Simulation summary

| Formula | Symmetry | Case | Functional | Remark | Surface formation energy [J m⁻²] |
|---|---|---|---|---|---|
| Pt4Ni3Ga | I4/mmm, No. 139 | (100)-oriented surface, 5.8-Å-thick slab | r²SCAN | doubtful | 2.1 |
| CrFe5Ni6 | C2/m, No. 12 | (100)-oriented surface, 6.1-Å-thick slab | MEAM (force field) | - | 2.0 |
| Cu4Al3 | R3m, No. 160 | (11-20)-oriented surface, 5.4-Å-thick slab | PET-OMat-S (machine-learned potential) | - | 1.2 |
| Rb2NaRhBr6 | P-3m1, No. 164 | (11-20)-oriented surface, 11.0-Å-thick slab | PET-MAD-S 1.6 (machine-learned potential) | - | 0.2 |
| Ga5PAs3Sb | Imm2 | (010) surface, 6.1 Å film | r2SCAN+D3(BJ) | doubtful: it includes the strain energy of another functional's geometry | 0.9 |
| KNaLaNbO5 | P4/nmm | (100) surface, 5.8 Å film | MS0 | doubtful: it includes the strain energy of another functional's geometry | 0.8 |
| Co2Al3 | I4/mmm, No. 139 | (001)-oriented surface, 14.1-Å-thick slab | PET-OMat-S (machine-learned potential) | - | 1.2 |
| Ta3In2Se6 | R32, No. 155 | (10-11)-oriented surface, 15.1-Å-thick slab | r²SCAN | doubtful: it includes the strain energy of another functional's geometry | 0.8 |
| Ag2SnTe3 | Cmc2_1, No. 36 | (110)-oriented surface, 20.2-Å-thick slab | LDA | doubtful: it includes the strain energy of another functional's geometry | 0.4 |
| Mg4Pd2Ag3 | P-3m1, No. 164 | (10-10)-oriented surface, 15.6-Å-thick slab | r²SCAN | - | 1.2 |
| Al4P3As | P3m1, No. 156 | (11-20)-oriented surface, 9.7-Å-thick slab | PET-OMat-S+D3(BJ) (machine-learned potential) | - | 1.0 |
| YRuSi | P4/nmm, No. 129 | (100)-oriented surface, 14.6-Å-thick slab | HSE | doubtful: it includes the strain energy of another functional's geometry | 1.9 |
| SrBiO2Br | P2_1/m, No. 11 | (010)-oriented surface, 10.6-Å-thick slab | GGA-PBEsol | - | 0.5 |
| ZrIr2Zn | Fm-3m, No. 225 | (110)-oriented surface, 8.9-Å-thick slab | HSE | doubtful: it includes the strain energy of another functional's geometry | 2.3 |
| LiNi2Si | Fm-3m, No. 225 | (110)-oriented surface, 7.7-Å-thick slab | optB88-vdW | doubtful: it includes the strain energy of another functional's geometry | 1.5 |
| VW8 | I4/mmm | (100) surface, 14.1 Å film | r²SCAN | - | 4.3 |
| ScAlGe | Cmcm, No. 63 | (010)-oriented surface, 9.8-Å-thick slab | GGA-PBEsol | - | 1.4 |
| InNiGe | F-43m, No. 216 | (110)-oriented surface, 4.2-Å-thick slab | PET-OMat-S (machine-learned potential) | - | 0.8 |
| Ag5Se | P-62m, No. 189 | (10-10)-oriented surface, 17.5-Å-thick slab | HSE | doubtful: it includes the strain energy of another functional's geometry | 0.5 |
| MnAlB | C2/m | (010) surface, 8.7 Å film | r²SCAN | - | 2.1 |
| CaAg4P2 | P4_2/mnm, No. 136 | (001)-oriented surface, 10.2-Å-thick slab | PET-OMat-S (machine-learned potential) | - | 0.7 |
| Ti5NbCo6 | Immm, No. 71 | (001)-oriented surface, 11.7-Å-thick slab | r²SCAN | - | 2.4 |
| BaIn4Bi2 | P4_2/mnm, No. 136 | (100)-oriented surface, 9.1-Å-thick slab | LDA | doubtful: it includes the strain energy of another functional's geometry | 0.5 |
| AgSbS | Pnma, No. 62 | (100)-oriented surface, 12.3-Å-thick slab | LDA | doubtful: it includes the strain energy of another functional's geometry | 0.4 |
| BaAg2HfSe4 | I222, No. 23 | (001)-oriented surface, 12.7-Å-thick slab | r²SCAN | - | 0.3 |
| Pb3SnS4 | C2/m, No. 12 | (010)-oriented surface, 4.1-Å-thick slab | MACE-MPA-0 (machine-learned potential) | - | 0.1 |
| SrIrZn2 | P6_3/mmc, No. 194 | (10-10)-oriented surface, 3.7-Å-thick slab | r2SCAN+D3(BJ) | doubtful: it includes the strain energy of another functional's geometry | 1.3 |
| beta-ZrSi | Cmcm, No. 63 | (100)-oriented surface, 9.3-Å-thick slab | TM | doubtful: it includes the strain energy of another functional's geometry | 2.7 |
| MoRh2Zn | P4/mmm, No. 123 | (110)-oriented surface, 3.9-Å-thick slab | TM | doubtful: it includes the strain energy of another functional's geometry | 2.8 |
| Cd5OS4 | I-4m2, No. 119 | (100)-oriented surface, 4.1-Å-thick slab | GGA-PBEsol | doubtful: the cells may differ in a second way, such as a distortion that only some of them made, so their differences needn't come from the stated change | 0.4 |
| Ti5TaCo4 | P4/mmm, No. 123 | (110)-oriented surface, 6.3-Å-thick slab | GGA-PBEsol | - | 2.1 |
| SrPtIn | Pnma, No. 62 | (010)-oriented surface, 4.5-Å-thick slab | TM | doubtful: it includes the strain energy of another functional's geometry | 0.9 |